Calculated properties

α-calcium difluoride, Cr<sub>i</sub> by r2SCAN meta-GGA => distance from the Cr atom to its nearest neighbour, F (charge +4) 1.98 Å, distance from the Cr atom to its nearest neighbour, F (charge +3) 1.94 Å, distance from the Cr atom to its nearest neighbour, F (charge +2) 2.03 Å, distance from the Cr atom to its nearest neighbour, F (charge +1) 2.33 Å, distance from the Cr atom to its nearest neighbour, F (charge -1) 2.26 Å, distance from the Cr atom to its nearest neighbour, F (charge -3) 2.29 Å